Computed values

LAK on r2SCAN geometries predicts that the 24 Zn atoms in low-density a-InGaZnO4 (ρ = 5.24 g/cm³) (defect-free, quenched sample 5) (remark: such values missed their lab check; a learned potential made the glass) has a mean size of the quadrupole coupling C_Q of ⁶⁷Zn (over all) of 23.3 MHz, a mean size of the quadrupole coupling C_Q of ⁶⁷Zn (over the 18 bonded to 4 O) of 21.2 MHz and a mean size of the quadrupole coupling C_Q of ⁶⁷Zn (over the 4 bonded to 5 O) of 17.3 MHz.